Calculations on the reaction O-H* + (O)2WF4* → (O)3WF3* + HF (later ligand exchange; following O-H* + WF6 → O-WF5* + HF and then O-H* + O-WF5* → (O)2WF4* + HF; the grafted W is bonded to two O of the surface) on amorphous SiO2 with 4.1 OH/nm² (cell cross-section 1.45 nm² parallel to the surface) with ωB97M-V//r²SCAN+rVV10 (remark: r2SCAN+rVV10 missed its lab check on barriers; a higher saddle may lie on the way; may be largely strain; one patch of a glass that a learned potential made) yield a ΔE‡ of 1.97 eV and a reverse reaction barrier relative to the adsorbed product state of 0.05 eV.
With rev-vdW-DF2//r²SCAN+rVV10, we obtain for the reaction APTES → C9H22NO3Si* + H* (by N-H scission; APTES = (3-aminopropyl)triethoxysilane) on amorphous Al2O3 with 7.2 OH per nm² (1.11 nm² cell) (remark: r2SCAN+rVV10 missed its lab check on barriers; crowded by its periodic images; one patch of a glass that a learned potential made; the slab has a lower form) an ETS − EIS, with the adsorbed state as initial state (IS) of 1.48 eV and an energy of the transition state with respect to the separated reactants of -0.60 eV.
With rev-vdW-DF2//r²SCAN+rVV10, we obtain for the etch step (*Si)2GeF2 + HF(g) → (*Si)GeF3 + *SiH (HF breaking the Ge-Si back bond; once the site has reacted with 1 HF) on Si0.5Ge0.5(100)-(2×1) with its dimer atoms each bearing one H (initial bond lengths at one Ge site: Ge–F 1.74 and 1.76 Å, Ge–Si 2.39 and 2.39 Å, cell area 1.22 nm²) (remark: r2SCAN+rVV10 missed its lab check on barriers; one random arrangement of the alloy) a forward activation barrier starting from the adsorbed reactant of 1.85 eV, an ETS − E_separated reactants of 1.45 eV and a reverse activation barrier, Ea,rev of 1.66 eV.
Calculations on the reaction O-H* + Ru(PhEt)(Et-chd) → O-Ru(Et-chd)(PhEt·H)* (Ru(PhEt)(Et-chd) = (1-ethyl-1,4-cyclohexadiene)(ethylbenzene)ruthenium) on beta-Si3N4 (0001) with 6.0 OH and 6.0 NH groups per nm² (cell footprint 1.50 nm²) with HSE06-D3(BJ)//r²SCAN+rVV10 (remark: r2SCAN+rVV10 missed its lab check on barriers; a lower path may exist; the slab has a lower form) yield an ETS − EIS, with the adsorbed state as initial state (IS) of 1.49 eV and an energy of the transition state with respect to the separated reactants of 0.54 eV.
Calculations on the etch step (*Si)GeH2(OH) → *Si(OH) + GeH2(g) (GeH2 leaving) on Si(111), with one H on each top Si atom (1.15 nm² cell) with HSE06-D3(BJ)//r²SCAN+rVV10 (remark: r2SCAN+rVV10 missed its lab check on barriers; the products lie above the transition state; the saddle covers only part of the step) yield an E_act of 1.32 eV and an overall Ea (max. rise from any state to a later one, incl. desorption) of 1.77 eV.
Calculations on the reaction SiMe(NMe2)3 → SiMe(NMe2)2* + NMe2* (SiMe(NMe2)3 = tris(dimethylamino)(methyl)silane) on amorphous HfO2 with 6.7 OH/nm² (cell footprint 1.19 nm²) with r²SCAN+rVV10 (remark: this method missed its lab check on barriers; one patch of a glass that a learned potential made) yield an ETS − EIS, with the adsorbed state as initial state (IS) of 1.51 eV and an energy of the transition state with respect to the separated reactants of 0.26 eV.